Calculated properties

With r²SCAN, we obtain for an ultrathin sheet of HfS₂ an electron affinity of 5.03 eV. Calculations on FeMnSb (space group P6̄2m) with PET-OMat-S (machine-learned potential) yield a formation energy of 0.16 eV/atom.